Simulation summary

## perovskite NaTaO3, (111) film at -2% biaxial strain, space group P21/c
r2SCAN+rVV10 results
remark: not checked against measurements
avg. bond distance for Na: 2.457 Å
length of the shortest bond to any sodium atom: 2.301 Å
effective coordination number (ECN) of sodium: 7.3
maximum displacement d_max of Na from its ideal site: 0.21 Å
avg. bond distance for Ta: 1.973 Å
length of the shortest bond to any tantalum atom: 1.967 Å